Simulation summary

formula; symmetry; method; result
orthorhombic Bi3MgBa; #57; r2SCAN+rVV10; "electrons per atom (filled shells, Ba 5p) 6.0; band centre from the Fermi level (filled shells, Ba 5p) -13.64 eV; electrons per atom (filled shells, Bi 6s) 1.9; band centre from the Fermi level (filled shells, Bi 6s) -10.60 eV; electrons per atom (filled shells, Bi 6p) 3.9; band centre from the Fermi level (filled shells, Bi 6p) -2.11 eV"
orthorhombic Al9Ir3Sr2; #63; r²SCAN; "electrons per atom (filled shells, Ir 5d) 8.2; band centre from the Fermi level (filled shells, Ir 5d) -3.04 eV; electrons per atom (filled shells, Al 3p) 2.2; band centre from the Fermi level (filled shells, Al 3p) -3.40 eV"
Ca4InGa; C2/c; r²SCAN; "electrons per atom (filled shells, In 5s) 1.6; band centre from the Fermi level (filled shells, In 5s) -5.13 eV; electrons per atom (filled shells, In 5p) 3.8; band centre from the Fermi level (filled shells, In 5p) -0.98 eV; electrons per atom (filled shells, Ga 4s) 1.6; band centre from the Fermi level (filled shells, Ga 4s) -5.71 eV"
cubic Pd4Cu3BaO12; #204; r2SCAN+U; "electrons per atom (filled shells, O 2p) 5.0; band centre from the Fermi level (filled shells, O 2p) -3.29 eV"
hexagonal SnCu5U; #194; r²SCAN; "electrons per atom (filled shells, U 6d) 3.0; band centre from the Fermi level (filled shells, U 6d) -3.20 eV; electrons per atom (filled shells, U 5f) 3.0; band centre from the Fermi level (filled shells, U 5f) -0.57 eV; electrons per atom (filled shells, Cu 3d) 9.7; band centre from the Fermi level (filled shells, Cu 3d) -3.23 eV"
trigonal Hf6N; #163; r²SCAN; "electrons per atom (filled shells, Hf 5d) 2.9; band centre from the Fermi level (filled shells, Hf 5d) -1.67 eV; electrons per atom (filled shells, N 2p) 4.1; band centre from the Fermi level (filled shells, N 2p) -5.07 eV"
Ag3TeF7; Cmc21; r²SCAN; "electrons per atom (filled shells, Ag 4d) 9.9; band centre from the valence band top (filled shells, Ag 4d) -1.21 eV; electrons per atom (filled shells, Te 5s) 1.6; band centre from the valence band top (filled shells, Te 5s) -9.14 eV; electrons per atom (filled shells, Te 5p) 1.5; band centre from the valence band top (filled shells, Te 5p) -6.36 eV"
rhombohedral V4InSe8; #166; r²SCAN; "electrons per atom (filled shells, In 5s) 1.1; band centre from the Fermi level (filled shells, In 5s) -5.97 eV; electrons per atom (filled shells, In 5p) 1.4; electrons per atom (filled shells, V 3d) 3.7; band centre from the Fermi level (filled shells, V 3d) -2.04 eV; electrons per atom (filled shells, Se 4p) 4.6"
La3Mg3IrIn2; P-62m; r²SCAN; "electrons per atom (filled shells, In 5s) 1.3; band centre from the Fermi level (filled shells, In 5s) -5.24 eV; electrons per atom (filled shells, In 5p) 2.7; band centre from the Fermi level (filled shells, In 5p) -1.15 eV"
monoclinic SnZn3F8; #8; r²SCAN; "electrons per atom (filled shells, Zn 3d) 10; band centre from the valence band top (filled shells, Zn 3d) -3.92 eV; electrons per atom (filled shells, Sn 5s) 1.7; band centre from the valence band top (filled shells, Sn 5s) -2.81 eV; electrons per atom (filled shells, Sn 5p) 0.8; band centre from the valence band top (filled shells, Sn 5p) -3.26 eV"
orthorhombic In2Au2Sc; #59; r²SCAN; "electrons per atom (filled shells, In 5p) 2.3; band centre from the Fermi level (filled shells, In 5p) -3.39 eV"
Mg4Pd5Ag; P4/mmm; r²SCAN; "electrons per atom (filled shells, Pd 4d) 9.6; band centre from the Fermi level (filled shells, Pd 4d) -3.05 eV; electrons per atom (filled shells, Ag 4d) 9.9; band centre from the Fermi level (filled shells, Ag 4d) -4.50 eV"